r2SCAN molecular dynamics run on clean Mo(100) + 7.6 S/nm², recoil ejection of Mo from the surface, Mo launched straight out along the surface normal, E_recoil = 8.432 eV, 9×Mo-Mo + 4×Mo-S bonds, 1.25 Å under the highest atom, A = 0.79 nm², T = 0 K, one run finished: greatest force pulling the Mo back = 4.54 eV/Å, rise of the Mo at the greatest force = 0.84 Å, angle of its flight from the normal (as the Mo comes clear) = 0 degrees, kinetic energy of its lateral motion (as the Mo comes clear) = 0.00 eV, kinetic energy of the slab (as the Mo comes clear) = 1.05 eV, largest displacement in the slab (as the Mo comes clear) = 0.33 Å